Calculations on Mg3CdZn2Te6 in P3m1 with r2SCAN yield a volume per atom of 32 Å3/atom.